DFT results

β-tellurium(I) iodide by r2SCAN+rVV10 -> theoretical minimum direct energy gap 1.17 eV; vs experiment: TeI (α, P-1): optical gap = 1.32 eV (single crystal, 300 K, allowed transition, optical absorption)
P5S (space group Imm2) by HSE -> theoretical minimum direct energy gap 2.12 eV
YHPo (space group P-6m2) by HSE -> theoretical minimum direct energy gap 2.15 eV, calculated density 8.03 g/cm³, energy relative to the most stable decomposition products -46 meV atom⁻¹
CaHfN2 (space group P4/nmm), no spin by r²SCAN -> theoretical minimum direct energy gap 2.22 eV